Calculated properties

Compound & Space group & Method & Remark & Result \\
\hline
magnesium zinc oxide (MgZn$_{2}$O$_{3}$) & P31m & PBEsol & - & formation energy -1.87 eV per atom \\
PdMn7 & Fm-3m & MS-PBEl & doubtful & volume per atom 15.3 Å3/atom \\
Zr$_{2}$Pt$_{2}$GeC & R3m & TASK & - & theoretical band gap 0.54 eV \\
CdAl$_{2}$GeSbAs$_{3}$ & Cm & PET-OMat-S (machine-learned potential) & - & volume per atom 26.4 Å3/atom \\